When RaMnTeO6 (P312, No. 149) is calculated with HSE06, the calculated band gap is 3.75 eV.
We ran r2SCAN on Pd2AlGe (P2_1/c, No. 14) and found that its density is 8.261 g/cm³, its mean distance to the nearest neighbour is 2.501 Å, its lattice constant a is 6.729 Å, its lattice constant b is 6.455 Å, its lattice constant c is 5.785 Å and its β of the conventional cell is 90.18 °.
We ran r²SCAN+D3(BJ) on HfNbSnS6 (Cm) and found that its density of states within about 0.2 eV of the Fermi level is 0.278 states/eV per atom.
When Ba2MgZnAs4 (I-4m2, No. 119) is calculated with PET-MAD-S 1.6 (machine-learned potential), the lowest optical phonon at the zone centre (negative if imaginary) is -237.6 cm⁻¹.
When SrCa2Tl4O9 (R32, No. 155) is calculated with evGW0@r²SCAN, the calculated band gap is 1.09 eV.
We ran PBEsol on Al6GaP4As3 (R3m, No. 160) and found that its formation energy is -0.49 eV/atom.
We ran evGW@r²SCAN on ordered Cd0.4Mg0.6Se (I-4m2, No. 119) and found that its calculated smallest direct gap is 2.974 eV.
We ran EAM (force field) on NiAl3 (Pmmm, No. 47) (+1.6% biaxial strain parallel to (001), zero out-of-plane strain) and found that its lowest optical phonon at the zone centre (negative if imaginary) is 135.1 cm⁻¹.
We ran HSE06+D3(BJ) on Si6H22N2O6P2 (P2_1/c, No. 14) and found that its calculated band gap is 5.08 eV.
We ran LAK on Ba2Ag4Sn3Pb (P-4m2, No. 115) and found that its density of states within about 0.2 eV of the Fermi level is 0.470 states/eV per atom.
We ran HSE06 on an isolated sheet of ordered PbSe0.5Te0.5 and found that its calculated band gap is 1.34 eV.
We ran DSH on delafossite AgAlO2 (R-3m, No. 166) (uniaxial strain ε = -2.4% along [1-100]) and found that its calculated smallest direct gap is 4.941 eV.
When NbAgGe2 (P4/nmm) is calculated with PBEsol, the elastic constant C33 is 207.8 GPa, the elastic constant C44 is 61.19 GPa, the Poisson's ratio (Hill average) is 0.303, the longitudinal speed of sound in a polycrystal is 5.128 km/s, the transverse speed of sound in a polycrystal is 2.727 km/s and the elastic Debye temperature is 357.2 K.
When Ta2SnO6 (C2/m, No. 12) (-2.4% biaxial strain parallel to (001), zero out-of-plane strain) is calculated with WC, the calculated band gap is 2.04 eV.
We ran r2SCAN on KNa4Br5 (Immm) and found that its formation energy is -1.92 eV/atom.
When Ba2SrTi3O9 (Amm2, No. 38) (under biaxial strain of -3% in the (010) plane) is calculated with r2SCAN, the electron effective mass is 0.84 m_e.